Computed values

Calculations on Ti2Pt3S3Se7 (space group P3m1, trigonal) (pressurized to 4 GPa) with r2SCAN+D3(BJ) yield a density of states within about 0.4 eV of the Fermi energy of 0.261 states/eV per atom.

Calculations on NbVMo4 (space group P2_1/m, monoclinic) (biaxial ε_∥ = -1.2%, (001) plane) with PBEsol yield a density of states within about 0.4 eV of the Fermi energy of 0.546 states/eV per atom, a strain energy per atom of 5.585 meV/atom and an average in-plane stress (tensile positive) of -4.912 GPa.